r2SCAN+rVV10 run on (2×2)-O/Ru(0001) (0.25 ML, hcp hollow), Hf atom (bonded to H and 12 C) of intact adsorbed HfCp2Me2, coverage 0.99 per nm² (remark: at best metastable, as a reacted form is lower) finished: hafnium–hydrogen bond length = 2.23 angstrom, distance from Hf to its nearest bonded C neighbour = 2.24 angstrom, max. Hf-C bond distance = 2.53 angstrom, height z (z = 0 at the top heavy atom of the adsorbate-free surface) = 3.3 angstrom